[r2SCAN+SOC] CrO3Si (space group No. 15): magnetocrystalline anisotropy constant = 0.068 MJ/m³, E_MAE = 0.024 meV per magnetic atom
[DFT (r2SCAN)] CaO8P2Si (space group No. 147): effective mass of holes in the a–b plane = 3.3 m_e, m*h,∥c = 2.1 m_e
[DFT (r2SCAN)] GaNiV2 (space group No. 71): D(EF) = 0.67 per eV per atom
[DFT (r2SCAN)] AuRh4Ti3 (space group No. 166): bulk resistivity times mean free path along the axis where the product is largest = 23.4 ×10⁻¹⁶ Ω m²
[DFT (r2SCAN)] F4Fr2O2Ru (space group No. 12): oxygen electric field gradient (Vzz) = -7.86 ×10²¹ V/m², (Vxx − Vyy)/Vzz at the O site = 0.02, unsigned quadrupole coupling constant (QCC) of O = 4.86 MHz, highest NQR transition frequency for O = 1.46 MHz, fluorine electric field gradient (Vzz) = 16.0 ×10²¹ V/m², (Vxx − Vyy)/Vzz at the F site = 0.13
[r2SCAN+rVV10] C10H14N8NiO2 (space group No. 12): me* along b = 1.2 m_e, electron effective mass along the a axis = 10 m_e
[r2SCAN+rVV10] NbS6Ta2 (space group No. 12) (remark: metallic, and in good metals electrons carry most of the heat): K/G = 1.76, longitudinal wave speed cL = 3.69 km/s, transverse elastic wave velocity vt = 2.10 km/s, average sound speed v_avg = 2.33 km/s, Debye temperature θD = 255 K, minimal lattice thermal conductivity (k_min) = 0.59 W/m·K
[r2SCAN+U] NbO8SrV2 (space group No. 164): Drude plasma energy ħΩ_p = 1.45 eV, root-mean-square Fermi velocity = 2.85 ×10⁵ m/s, bulk resistivity × electron mean free path = 69.4 ×10⁻¹⁶ Ω m², smallest intraband plasma frequency = 0.30 eV, maximum Drude plasma frequency = 1.76 eV, ρλ product along the best axis = 46.8 ×10⁻¹⁶ Ω m²